First-principles data

Task: estimate the DD-PBE0 on HSE06 geometries result for the complex formed by a substitutional S impurity at the N site and a substitutional C impurity at the B site in c-BN (charge +1, spin 1/2, about C3v symmetry, nucleus: N with 1 C at 1.46 Å and 3 B at 1.56 to 1.61 Å, 1.46 Å from the atom with the most spin, mean of 3 alike).
Answer: a_iso(¹⁴N) 5.70 MHz, ¹⁴N anisotropic hyperfine constant b (A∥ = a + 2b) 0.64 MHz, CQ(¹⁴N) 2.61 MHz and site spin magnetisation (Voronoi-cell integration) 0.004 electrons

Q: What does HSE06 hybrid DFT give for the complex formed by a substitutional Ti impurity at the Al site and a substitutional S impurity at the N site in w-AlN (charge +1, spin 1/2, about Cs symmetry, nucleus: N with 3 Al at 1.86 to 1.88 Å and 1 Ti at 1.99 Å, 1.99 Å from the atom with the most spin, mean of 2 alike)?
A: The a_iso(¹⁴N) is -2.09 MHz, the ¹⁴N anisotropic hyperfine constant b (A∥ = a + 2b) is 1.45 MHz, the CQ(¹⁴N) is -0.71 MHz, the asymmetry parameter of the electric-field-gradient (EFG) tensor is 0.50, the site spin magnetisation (Voronoi-cell integration) is 0.027 electrons and the Ns↑ − Ns↓ in the atom's PAW sphere is -0.001 electrons.